Formula  Symmetry  Case  Method  Remark  Energy of substitution [eV]
Ti₃Nb₃Si₄  Amm2, orthorhombic  Mn replacing Ti (6-fold site), 1/9 substitution  PBEsol  -  1.82
CaAl2O4  P21/m  Na substituting for Al (site 1 of 2), 1 in 8  rev-vdW-DF2  doubtful: it includes the strain energy of another functional's geometry  8.33